Task: estimate the r²SCAN result for Cd2GeSiAs4 (I-4) (at 6 GPa) (remark: without LO-TO splitting).
Answer: maximum zone-center phonon frequency (no LO-TO splitting) 416 cm-1

Q: What does HSE06 give for Bi4 Rh4 S1 Se3 (R3) (+1.6% uniaxial strain along [11-20], other dimensions held)?
A: The calculated min. direct gap is 1.232 eV.

Q: What does r²SCAN+rVV10 give for Al1 B1 N2 (Cm) (at 4.5 GPa)?
A: The a is 5.573 Å, the b is 2.698 Å, the cell parameter along the c axis is 4.790 Å, the crystallographic density Dx is 3.121 g cm⁻³, the average nearest-neighbor distance is 1.577 Å and the shortest N–neighbor distance in the first coordination shell is 1.490 Å.

Q: What does SevenNet-0 (machine-learned potential) give for Ti2Pt2Ni2InAl (P-4m2) (-1% uniaxial strain along [001])?
A: The cell volume per atom is 15.0 A^3/atom.

Q: What does SevenNet-l3i5 (machine-learned potential) give for Mg2Si2PSb3 (C2)?
A: The cell volume per atom is 28.1 A^3/atom.

Task: estimate the r²SCAN result for Ga5PAsSb3 (R3m) (+1% uniaxial strain along [11-20]).
Answer: cell volume per atom 26.0 A^3/atom

Task: estimate the r²SCAN+SOC result for Ir1 Pt1 W2 (P4/mmm).
Answer: density of states N(E) averaged over approximately EF ± 0.2 eV 0.528 states/eV per atom, mean Fermi velocity ⟨vF⟩ 4.859 10⁵ m/s and relative total energy (Pmm2 phase taken as zero) 42.55 meV/atom

Task: estimate the M08-HX result for Rb4Na2AsP (P-6m2).
Answer: calculated min. direct gap 2.210 eV

Q: What does TPSS give for FeSi-type PtAl?
A: The density of states N(E) averaged over approximately EF ± 0.2 eV is 0.210 states/eV per atom.

Q: What does HISS give for Ga3 La2 Pt1 (Imm2)?
A: The density of states N(E) averaged over approximately EF ± 0.2 eV is 0.523 states/eV per atom.

Q: What does SevenNet-l3i5 (machine-learned potential) give for Ge1 Hf1 O8 Sn2 (Cmm2)?
A: The formation energy per atom is -2.07 eV atom⁻¹.

Q: What does r²SCAN+rVV10 give for ScSbS2F2 (Pmn21)?
A: The CBM effective mass is 1.22 m0.